DFT results

one-shot HSE06 on r2SCAN+rVV10 orbitals and geometries predicts that a free-standing (011) slab of antipolar orthorhombic (Pbca) ZrO₂ with 12 cation layers (indexing cell: 10.1 × 5.3 × 5.1 Å, adsorbates: none) (remark: this method missed its lab check; the k-mesh can miss a band edge) has an IE from the bulk valence band edge (two-face mean) of 7.54 eV.